r2SCAN+SOC run on monoclinic Ni3Sn3Bi in Cm, monoclinic finished: mean density of states in a window of roughly ±0.4 eV centred on E_F = 0.433 states/eV per atom